cubic LaRu2 (110)/cubic GaSb (110) was studied in r2SCAN+rVV10, where its shortest nearest-neighbor distance across the interface equals 2.35 Å and its interface dipole (ID) equals -0.713 eV.